Computed values

Calculations on the point defect Pb_Cu in stannite Cu₂HgSnS₄ (on 1 of 8 sublattice sites) with PET-OMat-S (machine-learned potential) yield a substitution energy E_sub of 0.84 eV.
Calculations on the point defect Si_As (site 2 of 2) in In₆PAs₂Sb₃ in P3m1 (on 1 of 6 sublattice sites) with r²SCAN+SOC (remark: doubtful: it includes the strain energy of another functional's geometry) yield a substitution energy E_sub of 1.48 eV.
With DFT (PBEsol), we obtain for the point defect O_C (site 2 of 2) in Y₂C₂Se in P-1 (on 1 of 12 sublattice sites) a substitution energy E_sub of -3.05 eV.
With AM05, we obtain for the point defect In_Hg in MgHgZn₂S₄ (magnesium mercury zinc sulfide) in I-42m (on 1 of 4 sublattice sites) (remark: doubtful: it includes the strain energy of another functional's geometry) a substitution energy E_sub of 0.53 eV.